Simulation summary

Within a dielectric-dependent hybrid+SOC, the BaTiO3/KNbO3 interface (substrate: KNb0.5Sb0.5O3(001)) is found to have a valence band offset of BaTiO3 with respect to KNbO3 of 0.0680 eV, a theoretical energy gap of BaTiO3 of 3.20 eV and a theoretical energy gap of KNbO3 of 2.91 eV.
Within r2SCAN+rVV10 with HSE06 band edges, R-3m Ba3Nb2O8(0001) on R-3c CaCO3(0001) is found to have a valence band offset of Ba3Nb2O8 with respect to CaCO3 of -0.266 eV and a conduction band offset of Ba3Nb2O8 with respect to CaCO3 of -1.21 eV.
a KHoS2(10-14)/In6S7(100) heterostructure was studied in r2SCAN+rVV10 with HSE06 band edges (remark: 4f levels left out), where its valence band offset of KHoS2 with respect to In6S7 equals -1.10 eV and its conduction band offset of KHoS2 with respect to In6S7 equals 1.37 eV.
Within r2SCAN+rVV10 with HSE06 band edges, a MgBe2N2(10-11)/InP(100) heterostructure is found to have a valence band offset of MgBe2N2 with respect to InP of -0.839 eV and a conduction band offset of MgBe2N2 with respect to InP of 3.21 eV.
the Zn0.375Cd0.625Se/Zn0.3125Cd0.6875S0.75Te0.25 interface (substrate: InP(001)) was studied in HSE06+SOC, where its conduction band offset of Zn0.3125Cd0.6875S0.75Te0.25 with respect to Zn0.375Cd0.625Se equals 0.0906 eV, its valence band offset of Zn0.375Cd0.625Se with respect to Zn0.3125Cd0.6875S0.75Te0.25 equals -0.0918 eV, its theoretical energy gap of Zn0.375Cd0.625Se equals 1.62 eV and its theoretical energy gap of Zn0.3125Cd0.6875S0.75Te0.25 equals 1.62 eV.
CaI2 on PtSe2 was studied in r2SCAN+rVV10 with HSE06 band edges, where its conduction band offset of CaI2 with respect to PtSe2 equals 1.65 eV.
the AlInN2(110) [wurtzite (10-10)]/ZnGa2S4(100) interface, fit 2 was studied in r2SCAN+rVV10, where its interface separation energy equals 0.398 J/m2, its minimum interfacial distance equals 1.96 Å and its dipole potential step across the interface equals -0.366 eV.
pyrochlore Bi2Ti2O7 was studied in r²SCAN, where its volume per atom equals 12.5 Å3/atom.